bare Ru(0001), surface Ru atom (bonded to 9 Ru, and to N of the adsorbate; 0.1 Å above the adsorbate-free surface's top heavy atom; one of 3 alike) beside the adsorbed product of the step NMe2* → NMe* + CH3* (earlier: NMe2 is adsorbed alone), coverage 0.99 per nm²
functional: PBEsol ΔSCF on r2SCAN+rVV10 geometries
remark: its lab check passed, but had no case like this; the product may have lower forms
core-level Ru 3d5/2 binding energy (from the Fermi level, calibrated to one measured line): 279.89 eV
core-level Ru 3d5/2 binding-energy shift (relative to the substrate's own line): -0.10 eV

clean RuAl(110) surface, surface Ru atom (bonded to 6 Al and 4 Ru, and to C of the adsorbate; level with the adsorbate-free surface's top heavy atom) beside reacted hexafluorobutadiene (split into 3 × F (on Al and Ru) and C4F3 (on Al and Ru)), adsorbed at an areal density of 1.00/nm²
functional: PBEsol ΔSCF on r2SCAN+rVV10 geometries
remark: its lab check passed, but had no case like this; its calibration, in a metal, may not carry over; other products may be lower
core-level Ru 3d5/2 binding energy (from the Fermi level, calibrated to one measured line): 279.17 eV